DFT results

Within HSE06, the V_O–Si_Hf pair in ferroelectric orthorhombic hafnium(IV) oxide (charge +1, spin 1/2, on the O site with 4 Hf at a mean 2.18 Å, about C1 symmetry, nucleus: Hf with 6 O at 2.05 to 2.24 Å, 3.37 Å from the atom with the most spin) (remark: the electron may be partly the host's own) is found to have a Voronoi spin population of the atom of 0.150 electrons, a s-projected spin magnetization within the atom's PAW sphere of 0.001 electrons, a p-projected spin magnetization within the atom's PAW sphere of 0.004 electrons and a d contribution to the site's PAW-sphere spin magnetisation of 0.077 electrons.
P on Si's site next to a vacancy of Si in 3C-SiC [F-43m] (3C polytype, charge -1, spin 1, about Cs symmetry, nucleus: Si with 4 C at 1.82 to 1.91 Å, 3.67 Å from the atom with the most spin) was studied in HSE06, where its Voronoi spin population of the atom equals 0.002 electrons, its s-projected spin magnetization within the atom's PAW sphere equals -0.003 electrons, its p-projected spin magnetization within the atom's PAW sphere equals -0.006 electrons and its d contribution to the site's PAW-sphere spin magnetisation equals 0.007 electrons.